DFT results

Calculations on the recoil ejection of Ti from the surface of TiN(100) slab, bare before N was replaced by 2 O at 5.6 per nm² (kick along the outward normal to the Ti atom, which has 1 Ti-N and 4 Ti-O bonds to the surface and is outermost, 0.71 nm² cell at 0 K, one trajectory after a recoil of 14.67 eV) with r2SCAN molecular dynamics yield a change in potential energy ΔU at t = 7.14 fs of 1.44 eV, a change in potential energy ΔU at t = 14.86 fs of 3.84 eV, a change in potential energy ΔU at t = 22.29 fs of 5.80 eV, a change in potential energy ΔU at t = 33.24 fs of 8.34 eV, a change in potential energy ΔU at t = 46.69 fs of 9.26 eV and a change in potential energy ΔU at t = 59.98 fs of 10.34 eV.
With r2SCAN molecular dynamics, we obtain for the recoil ejection of Mo from the surface of O/Mo(110) (2×1), θ = 0.5 ML, threefold-hollow adsorption (kick along the outward normal to Mo, 10 Mo-Mo and 2 Mo-O bonds to the surface, 1.12 Å below the highest atom, 1.12 nm² cell at 0 K, one trajectory at 11.75 eV recoil) a change in potential energy ΔU at t = 104.78 fs of 8.82 eV, a change in potential energy ΔU at t = 131.78 fs of 9.33 eV, a change in potential energy ΔU at t = 164.77 fs of 9.89 eV and a change in potential energy ΔU at t = 203.77 fs of 9.06 eV.
With r2SCAN molecular dynamics, we obtain for the recoil ejection of SiBr from the surface of (100) silicon substrate, originally bare with buckled dimers in a p(2×2) pattern, that has taken up 3.4 × 10¹⁴ Br atoms cm⁻² (1.18 nm² cell, 0 K, one simulation of a 17.28 eV kick along the outward normal to the whole SiBr unit, which is anchored by 3 Si-Si bonds and whose Si sits 2.08 Å below the top atom) a change in potential energy ΔU at t = 9.41 fs of 0.92 eV, a change in potential energy ΔU at t = 19.28 fs of 2.69 eV, a change in potential energy ΔU at t = 29.45 fs of 4.35 eV, a change in potential energy ΔU at t = 40.01 fs of 5.34 eV, a change in potential energy ΔU at t = 52.92 fs of 6.39 eV and a change in potential energy ΔU at t = 64.63 fs of 7.33 eV.
With r2SCAN molecular dynamics, we obtain for the recoil ejection of AlCl2 from the surface of Cl-modified Al(111) (10.9 Cl nm⁻² added to the bare surface) (COM kick to AlCl2 along the outward normal, E_recoil = 3.154 eV, 2 Al-Cl bonds to slab, group's Al at depth 1.96 Å from topmost atom, A_cell = 0.83 nm², T = 0 K, one run) a change in potential energy ΔU at t = 22.43 fs of 0.54 eV, a change in potential energy ΔU at t = 47.59 fs of 1.07 eV, a change in potential energy ΔU at t = 89.82 fs of 1.39 eV, a change in potential energy ΔU at t = 179.43 fs of 1.65 eV, a change in potential energy ΔU at t = 315.78 fs of 1.99 eV and a change in potential energy ΔU at t = 494.98 fs of 2.20 eV.
With r2SCAN molecular dynamics, we obtain for the recoil ejection of HCl from the surface of HCl-modified a-HfO2 (10.0 HCl per nm² added to the bare surface) (centre-of-mass kick of 0.4014 eV on HCl away from the surface along its normal, not covalently bonded, Cl lying 1.31 Å below the highest atom, 1.19 nm² cell, 0 K, single run) (remark: may be off, as the trajectory didn't conserve energy well; a learned potential made the glass) a change in potential energy ΔU at t = 355.3 fs of 0.28 eV and a change in potential energy ΔU at t = 434.8 fs of 0.28 eV.
Calculations on one impact of a neutral 25 eV Ar atom on uncovered Ru(0001) substrate (target at 0 K, bombarded at normal incidence, line of incidence 1.49 and 1.54 Å from two Ru atoms in the top surface plane, depth zero at the highest host atom, negative on the vacuum side) with r2SCAN molecular dynamics (remark: one trajectory, not a mean) yield a change in potential energy ΔU at t = 1.2 fs of -0.03 eV, a change in potential energy ΔU at t = 7.1 fs of 0.01 eV, a change in potential energy ΔU at t = 13 fs of 0.37 eV, a change in potential energy ΔU at t = 19 fs of 1.80 eV, a change in potential energy ΔU at t = 25.4 fs of 7.21 eV and a change in potential energy ΔU at t = 31.9 fs of 16.02 eV.
With r2SCAN molecular dynamics, we obtain for one impact of a neutral 50 eV Ar atom on bare Si0.5Ge0.5(100), with buckled dimers (p(2×2)) (incident along the normal, aimed at a point 0.1 Å from the highest Si atom, on a line that passes 0.10 Å from Si 0.9 Å below the top and 1.97 Å from Ge 3.1 Å below the top, slab at 0 K, depths below the host's highest atom, negative above it) (remark: one trajectory, not a mean) a change in potential energy ΔU at t = 31.1 fs of 8.70 eV, a change in potential energy ΔU at t = 55.5 fs of 17.77 eV, a change in potential energy ΔU at t = 109.6 fs of 27.81 eV, a change in potential energy ΔU at t = 160.9 fs of 28.56 eV, a change in potential energy ΔU at t = 228.9 fs of 26.86 eV and a change in potential energy ΔU at t = 288.9 fs of 23.24 eV.
With r2SCAN molecular dynamics, we obtain for the recoil ejection of O from the surface of O-modified Cu(111) (9.1 O nm⁻² added to the bare surface) (single trajectory, O bonded to 4 Cu atoms of the slab and 1.45 Å lower than the highest atom, given 7.426 eV of kinetic energy along the outward normal, 0.66 nm² supercell, T = 0 K) a change in potential energy ΔU at t = 5.8 fs of 0.85 eV, a change in potential energy ΔU at t = 12.15 fs of 2.28 eV, a change in potential energy ΔU at t = 18.14 fs of 3.33 eV, a change in potential energy ΔU at t = 26.28 fs of 4.21 eV, a change in potential energy ΔU at t = 35.59 fs of 4.88 eV and a change in potential energy ΔU at t = 46.14 fs of 5.33 eV.